Relaxed structures from a DFT study of these cases:
- C on O's site with added H near the interface of amorphous HfO2 on amorphous InGaZnO4
- C on O's site near the interface of amorphous HfO2 on amorphous InGaZnO4

They can include metastable forms and reference structures, such as a clean host or a free molecule. Learned potentials proposed many of the starting structures, and made any amorphous part.

A periodic cell (CGa20Hf40In20O159Zn20), relaxed in r2SCAN:
260
Lattice="11 0 0 0 11 0 0 0 26.3517" pbc="T T T"
O 6.059 8.28 0.131
Ga 1.235 5.071 0.266
O 10.435 7.5 0.319
O 4.331 5.667 0.418
O 5.244 10.952 0.363
O 3.394 8.161 0.711
C 0.194 6.694 0.857
Zn 5.262 1.897 1.037
In 9.602 2.354 0.968
O 0.776 9.941 1.535
O 7.618 9.653 1.599
O 7.116 5.445 1.841
Zn 7.036 7.54 1.751
In 4.804 9.497 1.829
In 9.717 9.496 1.771
In 1.782 0.869 1.858
O 0.587 2.54 1.938
Zn 7.36 0.548 2.085
O 3.63 2.001 2.127
O 1.865 5.137 2.109
O 6.684 2.369 2.283
In 3.643 6.478 2.295
O 8.844 7.407 2.531
O 9.294 0.77 2.562
O 9.187 3.707 2.708
Ga 0.659 6.557 2.764
O 5.337 7.707 2.833
O 3.143 10.336 2.773
Zn 2.943 3.602 2.881
Zn 6.104 4.062 2.918
Ga 8.697 5.519 2.916
O 1.97 7.721 3.14
O 5.816 10.823 3.334
O 4.458 4.783 3.452
Ga 1.57 9.496 3.587
Zn 4.144 0.833 3.696
In 0.172 3.663 3.693
O 10.455 9.267 3.843
Zn 8.165 2.415 3.924
O 10.468 5.76 3.906
O 1.209 0.453 4.002
In 10.184 0.344 4.566
O 2.012 3.792 4.609
O 7.772 5.946 4.569
In 9.17 7.744 4.667
In 5.737 7.217 4.836
Ga 6.786 10.385 4.817
O 6.72 3.272 4.979
O 3.619 6.72 4.973
O 7.281 8.661 4.999
O 8.141 0.67 5.177
O 10.196 2.55 5.162
O 3.71 1.601 5.38
O 2.059 9.346 5.444
In 3.64 4.689 5.566
Ga 7.259 4.759 5.916
In 1.991 0.554 6.083
Zn 5.365 2.141 6.08
Ga 2.981 7.928 6.165
O 5.956 0.068 6.322
O 5.67 5.62 6.304
O 10.95 10.72 6.477
O 9.926 7.562 6.581
O 4.762 8.422 6.69
Ga 10.647 3.031 6.904
Zn 0.434 8.801 6.862
Ga 7.724 0.968 7.067
O 0.079 4.742 7.426
O 8.331 4.888 7.409
O 1.837 7.411 7.491
Ga 4.862 10.105 7.466
O 0.989 1.893 7.62
O 3.291 4.465 7.615
Ga 9.773 6.07 7.609
O 6.452 2.246 7.683
O 9.183 2.165 7.736
O 3.123 10.668 7.711
Zn 5.566 6.933 7.763
O 8.456 10.581 8.039
Zn 1.743 5.566 8.122
In 10.383 0.404 8.447
O 7.206 7.263 8.717
In 7.804 3.448 8.924
O 0.582 9.544 8.862
O 5.731 10.382 9.047
Zn 2.021 2.251 9.177
Ga 4.208 4.501 9.293
O 4.513 6.417 9.287
In 7.571 9.193 9.273
Ga 2.374 9.976 9.276
Zn 5.498 1.365 9.433
O 10.268 6.645 9.357
O 3.932 2.639 9.576
O 3.645 8.875 10.008
O 6.091 4.46 10.056
Ga 10.894 8.312 10.079
O 2.4 5.373 10.156
O 2.165 0.441 10.322
O 7.162 1.953 10.277
O 10.06 0.94 10.433
O 8.986 3.962 10.627
In 6.341 6.58 10.569
Ga 3.15 7.121 10.552
O 9.28 9.024 10.633
Ga 9.626 5.679 10.803
O 1.344 2.723 10.985
O 1.39 7.899 11.095
O 6.498 8.766 11.134
Ga 4.918 9.827 11.092
O 5.095 0.644 11.333
In 8.255 0.601 11.355
Zn 0.622 0.61 11.552
In 3.41 1.8 11.586
Zn 6.768 3.34 11.698
Ga 1.709 4.381 11.664
O 8.186 6.421 11.666
O 10.987 5.186 11.944
O 4.556 6.733 11.914
O 3.511 3.881 12.171
In 9.837 3.209 12.453
In 8.571 8.439 12.567
O 0.315 9.981 12.621
O 4.199 9.386 12.766
O 7.912 2.153 12.91
Ga 4.482 5.195 12.886
Ga 1.053 8.335 12.965
O 8.164 10.511 13.1
O 10.772 1.565 13.246
O 6.224 4.532 13.189
O 2.689 1.024 13.381
O 10.394 7.484 13.385
Zn 5.501 8.194 13.408
O 2.002 6.695 13.468
O 1.204 3.929 13.619
Zn 7.793 5.809 13.719
O 7.209 7.628 13.88
O 9.382 4.588 14.041
Zn 10.213 10.727 13.953
Hf 0.222 5.721 14.131
Zn 3.29 10.304 14.139
Hf 1.424 2.121 14.452
Hf 7.464 1.006 14.651
O 4.261 5.496 14.723
O 1.861 8.86 14.756
O 5.686 2.282 15.061
Hf 2.998 7.116 15.253
O 4.72 8.198 15.286
Hf 5.715 4.261 15.372
O 8.995 10.929 15.479
O 0.687 0.349 15.586
O 6.094 10.854 15.685
O 8.451 2.399 15.783
O 2.88 2.62 15.844
O 7.354 5.278 15.781
O 1.652 5.645 15.855
O 10.207 6.048 15.937
O 0.116 2.84 15.959
O 3.385 10.709 16.07
Hf 9.209 4.297 16.236
Hf 4.512 1.292 16.47
Hf 10.042 1.2 16.649
Hf 5.844 9.073 16.684
Hf 1.353 9.746 16.683
O 7.555 8.152 16.892
O 2.445 7.86 17.121
O 10.829 8.312 17.149
O 5.364 4.278 17.303
Hf 1.754 3.382 17.445
Hf 0.607 6.447 17.442
O 10.871 4.369 17.698
O 5.124 7.417 17.875
O 10.449 10.638 17.919
O 5.837 1.468 17.99
O 8.313 4.654 18.042
Hf 6.789 6.146 18.083
Hf 9.055 8.84 18.116
O 3.475 2.308 18.24
O 9.374 2.062 18.388
O 2.244 10.255 18.367
O 5.134 9.923 18.486
O 1.053 1.952 18.596
O 2.112 5.168 18.55
O 7.971 10.477 18.598
Hf 3.631 8.494 18.955
Hf 5.239 3.215 19.069
O 8.114 7.256 19.155
O 10.571 6.169 19.334
Hf 9.788 3.918 19.375
Hf 2.563 0.893 19.622
O 5.87 5.291 19.642
O 1.735 7.766 19.59
Hf 6.304 0.257 19.711
Hf 9.628 0.493 19.704
O 9.986 8.93 20.046
O 6.871 2.484 20.086
O 4.555 1.298 20.334
Hf 1.351 5.777 20.338
O 3.012 9.942 20.579
O 0.452 0.195 20.674
O 4.161 3.841 20.701
O 0.467 4.028 20.703
O 4.31 7.612 20.658
O 8.714 4.936 20.752
O 9.597 2.303 20.895
Hf 9.208 7.008 20.942
Hf 0.953 9.112 20.868
O 8.093 0.122 20.986
O 2.275 2.021 21.335
Hf 4.683 5.675 21.444
O 5.864 10.036 21.419
Hf 7.533 3.523 21.67
O 0.239 7.162 21.664
O 7.626 8.022 21.785
Hf 0.393 2.288 21.882
O 2.584 5.937 21.915
Hf 4.137 2.346 22.245
O 6.525 5.231 22.214
Hf 4.136 9.275 22.259
O 2.114 8.738 22.529
Hf 7.627 9.945 22.547
O 6.185 2.359 22.817
O 3.998 0.246 22.855
O 9.03 6.32 22.959
O 9.743 9.286 23.029
O 4.226 4.316 23.119
O 5.112 7.556 23.227
O 8.572 3.306 23.369
Hf 1.607 6.99 23.364
O 0.718 0.942 23.46
O 0.353 3.475 23.532
Hf 7.068 6.733 23.488
O 8.647 0.533 23.735
O 3.268 2.219 24.206
O 7.594 8.597 24.306
O 6.264 10.978 24.305
O 0.063 6.229 24.402
Hf 10.372 10.77 24.387
Hf 9.699 4.598 24.485
Hf 7.358 1.99 24.602
Hf 9.703 7.829 24.602
O 2.933 6.338 24.668
O 0.604 8.887 24.715
O 3.784 9.345 24.689
Hf 4.202 0.366 24.85
O 5.886 5.701 24.909
Hf 1.249 2.317 25.034
Hf 4.215 4.247 25.092
O 8.482 6.192 25.275
Hf 4.524 7.35 25.439
O 5.498 2.667 25.574
O 8.315 3.489 25.823
O 10.723 1.202 25.85
O 2.401 3.834 25.92
O 9.308 9.594 25.852
Hf 7.203 9.96 25.896
O 2.393 0.531 26.025
O 10.856 3.884 26.028
In 1.959 9.39 26.201
O 7.802 0.936 26.343
Zn 7.168 5.051 26.331

A periodic cell (CGa20Hf40In20O159Zn20, charge +3, net moment 1 μB), relaxed in r2SCAN:
260
Lattice="11 0 0 0 11 0 0 0 26.3517" pbc="T T T"
O 7.834 0.949 0.024
O 6.076 8.291 0.158
O 4.383 5.639 0.438
O 10.619 7.411 0.372
O 5.285 10.974 0.412
O 3.406 8.139 0.734
Ga 1.135 4.33 0.814
In 9.454 2.332 0.882
Zn 5.257 1.935 1.022
C 10.998 6.491 1.011
O 7.647 9.656 1.639
O 0.809 10.012 1.575
Zn 7.088 7.559 1.743
In 1.826 0.946 1.808
In 4.812 9.493 1.814
In 9.739 9.667 1.766
O 0.736 2.781 1.941
O 7.112 5.437 1.852
Zn 7.311 0.543 2.066
O 3.66 2.045 2.178
O 6.692 2.385 2.298
O 1.938 5.186 2.254
In 3.699 6.486 2.251
O 8.896 7.354 2.526
O 9.308 0.84 2.555
O 9.222 3.699 2.721
O 3.159 10.379 2.748
O 5.371 7.714 2.832
Zn 6.093 4.081 2.911
Ga 8.68 5.495 2.921
Ga 0.728 6.531 2.921
Zn 3.032 3.556 3.109
O 1.943 7.794 3.071
O 5.827 10.818 3.35
O 4.49 4.818 3.544
Ga 1.567 9.576 3.52
Zn 4.166 0.811 3.703
In 0.154 3.666 3.817
O 10.414 9.324 3.837
Zn 8.127 2.406 3.893
O 1.192 0.563 3.958
O 10.483 5.742 3.967
In 10.186 0.371 4.59
O 7.774 5.943 4.577
In 9.162 7.758 4.64
O 2 3.852 4.72
In 5.738 7.233 4.825
Ga 6.8 10.386 4.824
O 3.604 6.806 4.925
O 6.72 3.275 4.996
O 7.282 8.661 5
O 8.146 0.678 5.174
O 10.184 2.546 5.224
O 3.716 1.638 5.359
O 2.087 9.435 5.367
In 3.615 4.832 5.628
Ga 7.242 4.768 5.926
In 2.002 0.578 6.069
Zn 5.376 2.125 6.078
Ga 2.98 8.023 6.122
O 5.956 0.083 6.309
O 5.654 5.655 6.295
O 9.91 7.56 6.55
O 10.974 10.72 6.466
O 4.768 8.445 6.668
Zn 0.411 8.8 6.868
Ga 10.641 3.044 6.965
Ga 7.726 0.974 7.08
O 0.068 4.764 7.435
O 8.324 4.882 7.403
O 1.823 7.426 7.396
Ga 4.869 10.121 7.465
O 0.997 1.896 7.605
O 3.281 4.505 7.624
Ga 9.75 6.088 7.609
O 6.462 2.262 7.666
O 3.119 10.657 7.682
O 9.182 2.158 7.759
Zn 5.55 6.966 7.774
O 8.467 10.565 8.003
Zn 1.724 5.611 8.154
In 10.391 0.387 8.44
O 7.206 7.269 8.692
O 0.585 9.536 8.838
In 7.798 3.45 8.941
O 5.758 10.411 9.015
Zn 2.018 2.256 9.173
Ga 4.199 4.518 9.318
O 4.515 6.425 9.286
O 10.265 6.669 9.34
In 7.566 9.199 9.259
Ga 2.376 9.984 9.271
Zn 5.494 1.378 9.45
O 3.934 2.655 9.547
O 6.101 4.463 10.037
O 3.658 8.889 9.982
O 2.389 5.403 10.131
Ga 10.888 8.337 10.09
O 2.147 0.457 10.287
O 7.174 1.936 10.271
O 10.089 0.928 10.402
O 9.001 3.97 10.605
In 6.343 6.593 10.571
Ga 3.156 7.142 10.567
O 9.268 9.048 10.604
Ga 9.624 5.693 10.792
O 1.351 2.747 10.957
O 1.397 7.926 11.075
O 6.491 8.783 11.094
Ga 4.912 9.831 11.107
O 5.056 0.653 11.306
In 8.318 0.649 11.377
Zn 0.636 0.606 11.564
In 3.39 1.825 11.581
O 8.187 6.446 11.636
Zn 6.775 3.348 11.705
Ga 1.702 4.401 11.656
O 10.986 5.203 11.921
O 4.557 6.745 11.895
O 3.515 3.914 12.118
In 9.854 3.24 12.466
In 8.584 8.456 12.561
O 0.268 9.958 12.585
O 4.199 9.386 12.767
O 7.925 2.176 12.896
Ga 4.477 5.213 12.884
Ga 1.051 8.335 12.965
O 8.122 10.517 13.061
O 10.76 1.556 13.204
O 6.22 4.55 13.164
O 2.645 1.007 13.338
O 2.006 6.691 13.436
O 10.388 7.481 13.362
Zn 5.507 8.223 13.443
O 1.18 3.916 13.589
Zn 7.785 5.822 13.736
O 7.216 7.642 13.858
O 9.374 4.604 14.024
Zn 10.243 10.721 13.972
Hf 0.22 5.728 14.125
Zn 3.277 10.309 14.136
Hf 1.411 2.112 14.45
Hf 7.446 0.996 14.638
O 4.257 5.497 14.712
O 1.852 8.856 14.736
O 5.671 2.271 15.036
Hf 2.996 7.12 15.243
O 4.72 8.199 15.295
Hf 5.705 4.25 15.364
O 8.976 10.913 15.449
O 0.665 0.329 15.555
O 6.087 10.842 15.683
O 8.434 2.388 15.767
O 2.866 2.611 15.824
O 7.346 5.27 15.768
O 1.641 5.653 15.821
O 0.097 2.818 15.942
O 10.196 6.038 15.924
O 3.362 10.714 16.057
Hf 9.202 4.284 16.224
Hf 4.51 1.28 16.46
Hf 10.018 1.181 16.633
Hf 5.852 9.062 16.7
Hf 1.346 9.738 16.689
O 7.553 8.118 16.904
O 2.437 7.853 17.112
O 10.826 8.296 17.144
O 5.357 4.255 17.287
Hf 1.751 3.357 17.442
Hf 0.601 6.431 17.42
O 10.87 4.352 17.679
O 5.12 7.402 17.878
O 10.456 10.623 17.902
O 5.843 1.447 17.983
O 8.311 4.641 18.031
Hf 6.796 6.139 18.071
Hf 9.06 8.812 18.123
O 3.475 2.28 18.223
O 9.37 2.044 18.373
O 2.257 10.233 18.366
O 2.114 5.149 18.524
O 5.133 9.906 18.497
O 1.05 1.938 18.606
O 7.978 10.454 18.598
Hf 5.243 3.189 19.047
Hf 3.631 8.471 18.956
O 8.117 7.233 19.165
O 10.574 6.151 19.324
Hf 9.787 3.899 19.354
Hf 2.561 0.869 19.613
O 5.877 5.261 19.631
O 1.743 7.75 19.607
Hf 6.311 0.244 19.704
Hf 9.639 0.476 19.691
O 6.868 2.461 20.086
O 10.002 8.897 20.054
O 4.551 1.268 20.331
Hf 1.356 5.752 20.309
O 2.994 9.916 20.602
O 0.45 0.173 20.678
O 4.159 3.809 20.68
O 0.468 4.004 20.686
O 8.725 4.918 20.749
O 4.321 7.592 20.673
O 9.589 2.289 20.879
Hf 9.224 6.977 20.932
Hf 0.958 9.081 20.9
O 8.114 0.1 20.991
O 2.272 1.993 21.337
Hf 4.697 5.633 21.404
O 5.876 10.026 21.43
Hf 7.54 3.516 21.651
O 0.251 7.117 21.675
O 7.648 8.004 21.796
Hf 0.385 2.278 21.851
O 2.598 5.868 21.89
Hf 4.132 2.328 22.22
O 6.53 5.232 22.21
Hf 4.141 9.264 22.248
Hf 7.637 9.923 22.53
O 2.13 8.671 22.577
O 6.193 2.339 22.813
O 4.007 0.225 22.878
O 9.037 6.293 22.984
O 4.246 4.284 23.111
O 9.768 9.261 23.059
Hf 1.648 6.892 23.341
O 5.14 7.62 23.276
O 8.575 3.298 23.362
O 0.685 0.913 23.455
O 0.353 3.47 23.522
Hf 7.068 6.737 23.481
O 8.633 0.497 23.791
O 3.222 2.211 24.168
O 7.617 8.598 24.322
O 6.261 10.989 24.347
O 0.085 6.225 24.416
Hf 10.375 10.747 24.419
Hf 9.696 4.619 24.459
Hf 7.329 1.992 24.562
O 3.013 6.263 24.647
Hf 9.731 7.818 24.596
O 0.588 8.923 24.793
O 3.784 9.361 24.776
Hf 4.227 0.398 24.856
O 5.885 5.709 24.899
Hf 1.25 2.273 24.961
Hf 4.151 4.274 25.085
O 8.519 6.207 25.321
Hf 4.538 7.363 25.422
O 5.44 2.624 25.549
O 8.244 3.508 25.8
O 10.779 1.15 25.926
O 9.316 9.539 25.921
Hf 7.217 9.954 25.895
O 2.409 3.685 26.031
O 10.78 3.787 26.031
O 2.429 0.55 26.066
In 1.997 9.407 26.211
Zn 7.137 5.086 26.318

A periodic cell (CGa20Hf40In20O159Zn20, charge +4), relaxed in r2SCAN:
260
Lattice="11 0 0 0 11 0 0 0 26.3517" pbc="T T T"
O 7.832 0.917 0.063
O 6.013 8.302 0.114
O 10.538 7.509 0.308
O 5.297 10.953 0.43
O 4.32 5.598 0.482
O 3.346 8.066 0.768
In 9.488 2.383 0.891
Ga 1.202 4.167 0.879
Zn 5.245 1.931 1.011
C 10.22 7.091 1.421
Zn 6.951 7.42 1.573
O 7.702 9.513 1.63
O 0.834 10.009 1.601
In 9.758 9.93 1.688
In 1.873 0.909 1.792
O 8.972 6.948 1.794
In 4.797 9.406 1.762
O 7.029 5.365 1.903
Zn 7.265 0.487 2.019
O 0.751 2.698 2.01
O 3.673 1.994 2.208
O 1.649 5.305 2.207
In 3.576 6.394 2.305
O 6.636 2.332 2.371
O 9.286 0.87 2.548
O 3.211 10.336 2.744
O 9.224 3.659 2.778
Ga 0.551 6.698 2.792
O 5.353 7.627 2.789
Zn 5.975 4.029 2.956
Ga 8.601 5.381 2.957
O 1.903 7.774 3.158
O 5.894 10.704 3.325
Ga 1.663 9.564 3.535
Zn 3.102 3.17 3.562
O 4.344 4.726 3.585
Zn 4.282 0.697 3.682
In 0.16 3.789 3.811
O 10.204 9.259 3.767
O 1.198 0.478 3.95
Zn 8.088 2.374 3.882
O 10.325 5.886 3.956
O 7.757 6.052 4.531
In 10.196 0.358 4.595
O 1.926 3.932 4.844
In 5.735 7.311 4.808
In 9.197 7.735 4.807
Ga 6.856 10.394 4.839
O 3.629 6.875 4.907
O 6.725 3.361 4.962
O 7.322 8.668 5.031
O 8.163 0.719 5.175
O 3.715 1.726 5.218
O 10.275 2.547 5.202
O 2.146 9.473 5.384
In 3.59 4.95 5.678
Ga 7.241 4.836 5.92
Zn 5.379 2.169 6.045
In 2.011 0.589 6.067
Ga 3.013 8.06 6.147
O 5.92 0.137 6.245
O 5.67 5.729 6.279
O 10.986 10.702 6.46
O 9.931 7.588 6.689
O 4.801 8.483 6.673
Ga 10.69 3.056 6.944
Zn 0.451 8.806 6.945
Ga 7.75 1.027 7.087
O 8.334 4.913 7.384
O 1.858 7.425 7.397
O 0.081 4.768 7.48
Ga 4.896 10.165 7.457
O 1.031 1.892 7.598
O 6.477 2.31 7.624
O 3.298 4.53 7.647
O 9.211 2.19 7.745
Ga 9.767 6.084 7.698
O 3.147 10.709 7.679
Zn 5.582 7.008 7.792
O 8.479 10.587 7.966
Zn 1.731 5.622 8.211
In 10.402 0.403 8.437
O 7.246 7.29 8.699
In 7.818 3.48 8.939
O 0.619 9.562 8.86
O 5.803 10.462 8.984
Zn 2.034 2.276 9.184
Ga 4.223 4.545 9.345
O 4.54 6.454 9.293
In 7.59 9.23 9.258
Ga 2.411 10.024 9.283
O 10.311 6.682 9.399
Zn 5.504 1.406 9.461
O 3.954 2.68 9.551
O 6.125 4.491 10.039
O 3.693 8.921 9.973
Ga 10.915 8.373 10.131
O 7.197 1.956 10.247
O 2.415 5.431 10.152
O 2.167 0.487 10.299
O 10.107 0.943 10.395
O 8.997 4.001 10.623
In 6.367 6.624 10.583
Ga 3.185 7.175 10.584
O 9.283 9.075 10.605
Ga 9.637 5.716 10.841
O 1.373 2.775 10.96
O 1.436 7.96 11.094
O 6.506 8.813 11.082
Ga 4.929 9.853 11.129
O 5.074 0.673 11.307
In 8.333 0.678 11.376
Zn 0.65 0.623 11.573
In 3.409 1.85 11.595
Zn 6.812 3.388 11.704
Ga 1.724 4.42 11.68
O 8.197 6.48 11.66
O 0.002 5.206 11.947
O 4.582 6.767 11.907
O 3.542 3.938 12.12
In 9.864 3.259 12.488
In 8.606 8.486 12.576
O 0.262 9.963 12.578
O 4.208 9.399 12.773
O 7.935 2.199 12.891
Ga 4.503 5.233 12.897
Ga 1.067 8.351 12.985
O 8.123 10.542 13.055
O 10.773 1.569 13.203
O 6.245 4.575 13.177
O 2.648 1.02 13.338
O 2.021 6.696 13.446
O 10.404 7.49 13.366
Zn 5.521 8.241 13.455
O 1.201 3.926 13.608
Zn 7.797 5.855 13.773
O 7.234 7.679 13.878
O 9.386 4.622 14.041
Zn 10.254 10.739 13.976
Hf 0.235 5.738 14.145
Zn 3.288 10.324 14.142
Hf 1.423 2.12 14.466
Hf 7.447 1.009 14.639
O 4.272 5.504 14.725
O 1.862 8.866 14.739
O 5.674 2.279 15.042
Hf 3.012 7.126 15.249
O 4.73 8.212 15.296
Hf 5.72 4.257 15.378
O 8.976 10.924 15.446
O 0.661 0.336 15.555
O 6.095 10.85 15.685
O 8.435 2.401 15.772
O 2.874 2.615 15.839
O 7.358 5.283 15.79
O 1.655 5.666 15.838
O 10.209 6.048 15.942
O 0.101 2.82 15.958
O 3.359 10.73 16.054
Hf 9.213 4.293 16.239
Hf 4.518 1.282 16.471
Hf 10.012 1.187 16.637
Hf 5.879 9.062 16.696
Hf 1.349 9.751 16.689
O 7.575 8.113 16.916
O 2.452 7.867 17.115
O 10.84 8.302 17.158
O 5.373 4.258 17.302
Hf 0.615 6.439 17.437
Hf 1.764 3.363 17.46
O 10.884 4.361 17.692
O 5.134 7.4 17.869
O 10.469 10.634 17.907
O 5.858 1.452 17.991
O 8.325 4.642 18.05
Hf 6.806 6.141 18.085
Hf 9.074 8.81 18.137
O 3.486 2.278 18.238
O 9.381 2.052 18.387
O 2.264 10.255 18.358
O 2.129 5.147 18.542
O 5.144 9.905 18.481
O 7.994 10.458 18.598
O 1.056 1.972 18.655
Hf 3.634 8.472 18.926
Hf 5.26 3.189 19.058
O 8.125 7.236 19.184
O 10.581 6.143 19.343
Hf 9.802 3.909 19.366
Hf 2.56 0.873 19.628
O 5.881 5.263 19.648
O 1.744 7.746 19.596
Hf 6.33 0.24 19.693
Hf 9.659 0.482 19.698
O 6.877 2.453 20.111
O 10.012 8.896 20.067
O 4.559 1.248 20.342
Hf 1.374 5.76 20.321
O 3.006 9.896 20.575
O 0.472 0.175 20.676
O 4.185 3.786 20.703
O 0.472 4.026 20.745
O 4.328 7.575 20.651
O 8.731 4.917 20.767
O 9.602 2.295 20.905
Hf 0.971 9.081 20.895
O 8.133 0.092 20.995
Hf 9.229 6.973 20.951
O 2.284 1.991 21.376
Hf 4.709 5.613 21.421
O 5.897 10.003 21.402
Hf 7.575 3.498 21.675
O 0.261 7.12 21.686
O 7.639 7.983 21.822
Hf 0.395 2.306 21.878
O 2.613 5.87 21.903
Hf 4.172 2.279 22.219
O 6.536 5.2 22.243
Hf 4.167 9.191 22.172
Hf 7.644 9.908 22.519
O 2.154 8.66 22.562
O 6.22 2.312 22.837
O 4.021 0.137 22.864
O 9.05 6.304 23.006
O 4.239 4.235 23.13
O 9.751 9.274 23.051
Hf 1.637 6.898 23.342
O 5.126 7.567 23.275
O 0.736 0.861 23.426
O 8.587 3.312 23.41
Hf 7.071 6.704 23.51
O 0.367 3.417 23.641
O 8.626 0.515 23.781
O 3.319 2.111 24.192
O 7.632 8.582 24.346
O 0.077 6.237 24.434
Hf 10.363 10.746 24.374
O 6.261 10.957 24.358
Hf 9.723 4.63 24.535
Hf 7.34 1.99 24.576
Hf 9.718 7.812 24.62
O 2.979 6.205 24.651
O 0.578 8.931 24.735
Hf 4.231 0.252 24.837
O 3.743 9.275 24.825
Hf 1.374 2.132 24.918
O 5.847 5.685 24.942
Hf 4.157 4.236 25.099
O 8.446 6.174 25.304
Hf 4.476 7.3 25.429
O 5.511 2.71 25.608
O 8.248 3.466 25.835
O 10.797 1.227 25.91
O 9.337 9.646 25.89
Hf 7.229 9.935 25.89
O 2.402 3.578 26.03
O 2.426 0.465 26.059
In 1.932 9.304 26.22
O 10.639 4.114 26.314
Zn 7.106 4.997 26.33
